DFT results

## 4H-SiC in P63mc, O on C's site next to Sc on Si's site, on the hexagonal site of C and the quasi-cubic site of Si, net spin 1 μB at charge 0 and 0 μB at charge -1
DFT-r2SCAN results
remark: such barriers missed their lab check, and real ones can be far lower
classical capture barrier from the configuration-coordinate curves (electron capture at charge 0): 0.02 eV
Marcus capture barrier (electron capture at charge 0): 0.02 eV
Marcus capture barrier (hole capture at charge -1): 1.39 eV

## alpha-alumina in #167, Na-on-Al substitution (NaAl), net spin moment: 1 μB for charge -1, 0 μB for charge -2
DD-r²SCAN results
remark: from an extrapolated curve; such barriers missed their lab check, and real ones can be far lower
classical capture barrier from the configuration-coordinate curves (hole capture at charge -2): 0.24 eV

## cubic indium oxide, Sn-on-In substitution adjacent to a missing In atom (SnIn–VIn), In sites with 6 O ligands, mean bond length 2.18 Å, and 6 O ligands, mean bond length 2.19 Å, net spin moment 1 μB when the charge is -1 and 0 μB when it is -2, metastable geometry at charge -2
DFT-r2SCAN results
remark: one charge is never the lowest (negative U); the host also self-traps holes; from an extrapolated curve; such barriers missed their lab check, and real ones can be far lower
classical capture barrier from the configuration-coordinate curves (hole capture at charge -2): 0.22 eV

## monoclinic HfO2 in P21/c, C on O's site next to Sn on Hf's site, on the O site with 4 Hf neighbours at a mean 2.20 Å, net spin 2 μB at charge 0 and 1 μB at charge -1, in a metastable form at charge 0
DFT-HSE06 results
remark: one charge is never the lowest (negative U); from an extrapolated curve; such barriers missed their lab check, and real ones can be far lower
classical capture barrier from the configuration-coordinate curves (electron capture at charge 0): 1.15 eV

## zircon-type hafnium silicate, Mn-on-Hf substitution (MnHf), net spin moment: 3 μB for charge 0, 4 μB for charge -1
DFT-r2SCAN results
remark: from an extrapolated curve; such barriers missed their lab check, and real ones can be far lower
classical capture barrier from the configuration-coordinate curves (hole capture at charge -1): 0.00 eV
Marcus capture barrier (hole capture at charge -1): 0.00 eV

## ordered Hf₀.₅Zr₀.₅O₂ in #7, Rh-on-Hf substitution (RhHf), total magnetic moment 1 μB for q = -4 and 0 μB for q = -5, metastable configuration at q = -4
DFT-r2SCAN results
remark: it has rearranged away from the named sites; one charge is never the lowest (negative U); such barriers missed their lab check, and real ones can be far lower
classical capture barrier from the configuration-coordinate curves (electron capture at charge -4): 0.04 eV
Marcus capture barrier (electron capture at charge -4): 0.03 eV

## 2H-aluminum nitride, As-on-N substitution (AsN), net spin moment: 1 μB for charge +3, 2 μB for charge +2
HISS results
remark: the spin is unsure; a lower electronic state was found; one vibration describes it poorly; such barriers missed their lab check, and real ones can be far lower
classical capture barrier from the configuration-coordinate curves (hole capture at charge +2): 0.28 eV

## diamond cubic silicon, Bi at a substitutional site adjacent to Te at a substitutional site (BiSi–TeSi), net spin moment: 1 μB for charge +2, 0 μB for charge +1
HISS results
remark: one charge is never the lowest (negative U); it has rearranged away from the named sites; the pair isn't bound at some charges; one vibration describes it poorly; such barriers missed their lab check, and real ones can be far lower
classical capture barrier from the configuration-coordinate curves (hole capture at charge +1): 0.03 eV
Marcus capture barrier (hole capture at charge +1): 0.03 eV

## rutile titanium dioxide in #136, Mo-on-Ti substitution (MoTi), total magnetic moment 2 μB for q = 0 and 3 μB for q = -1, metastable configuration at q = 0
DD-r²SCAN results
remark: the carrier changes its orbital on the way; depends on the cell's size; the host also self-traps holes; from an extrapolated curve; such barriers missed their lab check, and real ones can be far lower
classical capture barrier from the configuration-coordinate curves (hole capture at charge -1): 1.42 eV

## zinc blende ZnTe, missing Te atom (VTe), net spin moment: 1 μB for charge +1, 0 μB for charge 0
DFT-HSE06 results
remark: one charge is never the lowest (negative U); one vibration describes it poorly; such barriers missed their lab check, and real ones can be far lower
classical capture barrier from the configuration-coordinate curves (electron capture at charge +1): 0.23 eV

## gallium antimonide-I, Cu-on-Ga substitution (CuGa), net spin moment: 1 μB for charge -1, 0 μB for charge -2
HISS results
remark: depends on the cell's size; from an extrapolated curve; such barriers missed their lab check, and real ones can be far lower
classical capture barrier from the configuration-coordinate curves (electron capture at charge -1): 1.50 eV
classical capture barrier from the configuration-coordinate curves (hole capture at charge -2): 0.37 eV

## zinc-blende SiGe in F-43m, B on Si's site next to a vacancy of Si, an ordered alloy, net spin 1 μB at charge 0 and 2 μB at charge -1
DD-r²SCAN results
remark: the spin is unsure; from an extrapolated curve; such barriers missed their lab check, and real ones can be far lower
classical capture barrier from the configuration-coordinate curves (electron capture at charge 0): 0.81 eV

## rutile tin dioxide in #136, Cr-on-Sn substitution (CrSn), net spin moment: 2 μB for charge 0, 3 μB for charge -1
DD-r²SCAN results
remark: from an extrapolated curve; such barriers missed their lab check, and real ones can be far lower
classical capture barrier from the configuration-coordinate curves (hole capture at charge -1): 0.28 eV

## rock salt magnesium oxide, missing O atom (VO), net spin moment: 0 μB for charge +2, 1 μB for charge +1
DD-r²SCAN results
remark: such barriers missed their lab check, and real ones can be far lower
classical capture barrier from the configuration-coordinate curves (hole capture at charge +1): 1.13 eV
Marcus capture barrier (hole capture at charge +1): 1.01 eV

## wurtzite beryllium oxide in #186, Li-on-Be substitution (LiBe), net spin moment: 2 μB for charge +1, 1 μB for charge 0
DFT-HSE06 results
remark: from an extrapolated curve; such barriers missed their lab check, and real ones can be far lower
classical capture barrier from the configuration-coordinate curves (hole capture at charge 0): 0.20 eV
Marcus capture barrier (hole capture at charge 0): 0.20 eV

## wurtzite GaN in P63mc, Be on Ga's site next to Zn on Ga's site, net spin 1 μB at charge +1 and 0 μB at charge 0
HISS results
remark: one charge is never the lowest (negative U); such barriers missed their lab check, and real ones can be far lower
classical capture barrier from the configuration-coordinate curves (electron capture at charge +1): 0.92 eV
Marcus capture barrier (electron capture at charge +1): 0.68 eV
classical capture barrier from the configuration-coordinate curves (hole capture at charge 0): 0.01 eV
Marcus capture barrier (hole capture at charge 0): 0.01 eV

## cubic zinc sulfide, Cu-on-Zn substitution (CuZn), net spin moment: 1 μB for charge 0, 0 μB for charge -1
DFT-r2SCAN results
remark: from an extrapolated curve; such barriers missed their lab check, and real ones can be far lower
classical capture barrier from the configuration-coordinate curves (hole capture at charge -1): 0.43 eV

## wurtzite zinc oxide in #186, oxygen–zinc divacancy (VO–VZn), net spin moment: 1 μB for charge +1, 0 μB for charge 0
DFT-HSE06 results
remark: such barriers missed their lab check, and real ones can be far lower
classical capture barrier from the configuration-coordinate curves (electron capture at charge +1): 0.34 eV
Marcus capture barrier (electron capture at charge +1): 0.69 eV
classical capture barrier from the configuration-coordinate curves (hole capture at charge 0): 0.01 eV
Marcus capture barrier (hole capture at charge 0): 0.02 eV

## tetragonal strontium titanate in #140, Au-on-Ti substitution (AuTi), net spin moment: 0 μB for charge +1, 1 μB for charge 0
DFT-r2SCAN results
remark: one charge is never the lowest (negative U); the carrier changes its orbital on the way; depends on the cell's size; may include a distortion of the host itself; from an extrapolated curve; such barriers missed their lab check, and real ones can be far lower
classical capture barrier from the configuration-coordinate curves (electron capture at charge +1): 0.03 eV

## cubic zinc selenide, Fe-on-Zn substitution (FeZn), net spin moment: 5 μB for charge +1, 4 μB for charge 0
DFT-HSE06 results
remark: such barriers missed their lab check, and real ones can be far lower
classical capture barrier from the configuration-coordinate curves (hole capture at charge 0): 0.00 eV
Marcus capture barrier (hole capture at charge 0): 0.00 eV

## cubic diamond (carbon), Mg–vacancy pair (MgC–VC), net spin moment: 1 μB for charge +1, 0 μB for charge 0
DFT-HSE06 results
remark: the spin is unsure; may be a broken-symmetry spin state; from an extrapolated curve; such barriers missed their lab check, and real ones can be far lower
classical capture barrier from the configuration-coordinate curves (hole capture at charge 0): 0.14 eV

## beta-gallium oxide, Zr-on-Ga substitution adjacent to a missing O atom (ZrGa–VO), CN(Ga site) = 6 O at 2.00 Å on average, CN(O site) = 3 Ga at 1.87 Å on average, total moment 1 μ_B in the +2 charge state and 0 μ_B in the +1 charge state, using the metastable structure of the +2 charge state
DFT-HSE06 results
remark: one charge is never the lowest (negative U); the pair isn't bound at some charges; from an extrapolated curve; such barriers missed their lab check, and real ones can be far lower
classical capture barrier from the configuration-coordinate curves (electron capture at charge +2): 0.28 eV

## β-Si3N4 in P63/m, Ge on Si's site next to interstitial H, net spin 1 μB at charge 0 and 0 μB at charge -1
DD-r²SCAN results
remark: it has rearranged away from the named sites; one charge is never the lowest (negative U); such barriers missed their lab check, and real ones can be far lower
classical capture barrier from the configuration-coordinate curves (electron capture at charge 0): 1.49 eV
Marcus capture barrier (electron capture at charge 0): 1.70 eV
Marcus capture barrier (hole capture at charge -1): 0.74 eV

## IGZO in #10, Sn-on-Ga substitution adjacent to a missing Ga atom (SnGa–VGa), ordered-cation model, N↑ − N↓ equivalent to 2 μB at q = 0 and 1 μB at q = -1
DD-r²SCAN results
remark: one charge is never the lowest (negative U); the spin is unsure; from an extrapolated curve; such barriers missed their lab check, and real ones can be far lower
classical capture barrier from the configuration-coordinate curves (electron capture at charge 0): 0.18 eV
classical capture barrier from the configuration-coordinate curves (hole capture at charge -1): 0.22 eV

## cubic Y2O3 in Ia-3, vacancy of Y, on the Y site with 6 O neighbours at a mean 2.28 Å, net spin 0 μB at charge -1 and 1 μB at charge -2, in a metastable form at charge -2
DFT-r2SCAN results
remark: one charge is never the lowest (negative U); one vibration describes it poorly; from an extrapolated curve; such barriers missed their lab check, and real ones can be far lower
classical capture barrier from the configuration-coordinate curves (electron capture at charge -1): 0.03 eV

## monoclinic zirconia, Tc-on-Zr substitution (TcZr), net spin moment: 2 μB for charge -1, 1 μB for charge -2
DFT-r2SCAN results
remark: the spin is unsure; such barriers missed their lab check, and real ones can be far lower
classical capture barrier from the configuration-coordinate curves (electron capture at charge -1): 0.08 eV
Marcus capture barrier (electron capture at charge -1): 0.08 eV

## hexagonal lanthanum oxide in #164, N-on-O substitution (NO), net spin moment: 2 μB for charge +3, 1 μB for charge +2
DD-r²SCAN results
remark: one charge is never the lowest (negative U); the host also self-traps holes; such barriers missed their lab check, and real ones can be far lower
classical capture barrier from the configuration-coordinate curves (hole capture at charge +2): 0.09 eV
Marcus capture barrier (hole capture at charge +2): 0.08 eV